First-principles data

1. SbB3O6 (space group C2), electrons: HSE06 + SOC thermopower S with 1e+18 carriers/cm³ at 300 K -485 μV K⁻¹, thermopower S with 1e+19 carriers/cm³ at 300 K -290 μV K⁻¹, thermopower S with 1e+20 carriers/cm³ at 300 K -118 μV K⁻¹, thermopower S with 1e+21 carriers/cm³ at 300 K -30 μV K⁻¹
2. Cu2BaSe2 (space group I4/mmm), n-type conduction: HSE06 + SOC thermopower S with 1e+18 carriers/cm³ at 300 K -441 μV K⁻¹, thermopower S with 1e+19 carriers/cm³ at 300 K -250 μV K⁻¹, thermopower S with 1e+20 carriers/cm³ at 300 K -97 μV K⁻¹, thermopower S with 1e+21 carriers/cm³ at 300 K -22 μV K⁻¹
3. GeAs2O7 (space group P-1), p-type carriers: HSE06 + SOC (remark: The holes are so heavy that they may hop rather than move in bands, which the calculation assumes) thermopower S with 1e+18 carriers/cm³ at 300 K 707 μV K⁻¹, thermopower S with 1e+19 carriers/cm³ at 300 K 509 μV K⁻¹, thermopower S with 1e+20 carriers/cm³ at 300 K 311 μV K⁻¹, thermopower S with 1e+21 carriers/cm³ at 300 K 126 μV K⁻¹
4. Sn2La2O7 (space group Fd-3m), p-type carriers: HSE06 + SOC thermopower S with 1e+18 carriers/cm³ at 300 K 676 μV K⁻¹, thermopower S with 1e+19 carriers/cm³ at 300 K 479 μV K⁻¹, thermopower S with 1e+20 carriers/cm³ at 300 K 286 μV K⁻¹, thermopower S with 1e+21 carriers/cm³ at 300 K 118 μV K⁻¹